Calculated properties

Crystal, Space group, System, Theory, Remark, Surface energy [J m⁻²]
BaAu2O2, I41/amd, (105) surface, r²SCAN+rVV10, may be polar, 0.91
Li₄Ca₄Si₂S₅(011̄4) surface, No. 164, -, r2SCAN, -, 0.55